Calculated properties

compound; case; theory; remark; result
gas-phase protolysis Mo(CH2CHCH2)Cp(CO)2 + HN(CH3)2 → Mo(N(CH3)2)Cp(CO)2 + CH3CHCH2; -; ωB97X-D3(BJ); -; "bond length r(Mo–C) (reactant 1, reacting bond) 2.20 angstrom; MBO of the reacting Mo–C bond in reactant 1 1.98; q_Hirshfeld(Mo) in the first reactant 0.38 e; length of the hydrogen–nitrogen bond that reacts in the second reactant 1.01 angstrom; Mayer bond index for the H-N bond that reacts in the second reactant 0.98"
Ge(100)-(2×1), with one SH and one H on each dimer, and every SH on the same side of the row; recoil ejection of H from the surface, kick along the outward normal to the H atom, which has 1 H-S bond to the surface and is outermost, 1.28 nm² cell at 0 K, one trajectory after a recoil of 4.562 eV; r2SCAN molecular dynamics; -; "restoring force on the hydrogen atom at t = 1.86 fs 2.20 eV/Å; restoring force on the hydrogen atom at t = 3.95 fs 3.24 eV/Å; restoring force on the hydrogen atom at t = 6.58 fs 2.19 eV/Å; restoring force on the hydrogen atom at t = 11.15 fs 0.76 eV/Å; restoring force on the hydrogen atom at t = 18.01 fs 0.05 eV/Å"
indium gallium oxide (amorphous, 3 In per 1 Ga); "O atom (bonded to 3 In and 1 Ga; 2.46 Å from the defect) at an O vacancy (charge 0; the missing O was bonded to 2 In and 2 Ga; nearest metals Ga at 1.5 Å, Ga at 1.7 Å, In at 2.5 Å, In at 2.7 Å and In at 3.6 Å)"; r²SCAN; "such values missed their lab check; a learned potential made the glass"; "¹⁷O QCC (C_Q) -2.15 MHz; η (EFG) 0.63"
amorphous In-Ga-Zn oxide (In:Ga:Zn = 1:1:2); "O atom (bonded to 1 In and 3 Zn; 3.63 Å from the defect) at an O vacancy (charge 0; the missing O was bonded to 1 In, 1 Ga and 2 Zn; nearest metals Zn at 1.8 Å, In at 1.9 Å, Zn at 1.9 Å, Ga at 2.5 Å and Zn at 3.4 Å)"; HSE06 on r2SCAN geometries; "such values missed their lab check; a learned potential made the glass"; ¹⁷O QCC (C_Q) 4.02 MHz